Formula; Space group; Case; Method; Remark; Isotropic ²⁷Al hyperfine coupling a [MHz]; Axial ²⁷Al hyperfine coupling b (A∥ = a + 2b) [MHz]
α-Al2O3; R-3c; C on Al's site next to F on O's site, charge +3, spin 1/2, about C1 symmetry, nucleus: Al with 5 O at 1.81 to 2.00 Å, 2.0 Å from the atom with the most spin; HSE; the isotropic part lacks core polarization; -12.6; 0.95
wurtzite AlN; -; vacancy-Zr pair (VN–ZrAl), charge 0, spin 1, about Cs symmetry, nucleus: Al with 4 N at 1.88 to 1.90 Å, 3.31 Å from the atom with the most spin, mean of 2 alike; PBEsol on HSE06 geometries; the isotropic part lacks core polarization; 5.60; 0.60